Crystal & Space group & System & Theory & Remark & Result \\
\hline
TiGeN2O & Cc & (010) surface, 9.0 Å film & HISS & - & computed smallest direct gap 3.765 eV \\
Mo1 N2 Zr1 & P31m & (10-10)-oriented surface, 6.0-Å-thick slab & HISS & doubtful: it includes the strain energy of another functional's geometry & surface energy 3.31 J/m² \\
Al1 In2 N1 P2 & Imm2 & (100)-oriented surface, 9.4-Å-thick slab & DFT-LDA & - & computed smallest direct gap 0.701 eV \\
Cd4 Mg1 Se2 Te3 & Cm & - & HSE06 hybrid DFT & - & computed widest gap near the Fermi level 1.201 eV; computed gap between filled and empty levels 1.201 eV \\
Ag1 Ga8 Mg2 & P4/mmm & neutral vacancy on the Ga sublattice (VGa) (site 2 of 3), 33 atoms/cell & r2SCAN meta-GGA & - & mean outward shift of the defect site's first shell of neighbours -0.046 Å; largest shift of a host atom 0.221 Å \\
SrYGa & P4/nmm & neutral Sr vacancy, 24-atom cell, from the pure elements & r2SCAN meta-GGA & - & formation energy 2.30 eV \\
Cu2 Mg1 Se4 Sn1 & I-42m & Sb-for-Sn substitution (SbSn), 1 in every 4 substituted & r2SCAN meta-GGA & - & lattice constant a 5.807 Å; lattice constant c 11.47 Å; mean distance from the doped site to its 4 nearest neighbours 2.682 Å; change in volume per atom 0.712 % \\
Al2 As3 In2 Sb1 & P3m1 & Te-for-Sb substitution (TeSb), 1 in every 4 substituted & DFT (PBEsol) & doubtful & substitution energy 0.11 eV \\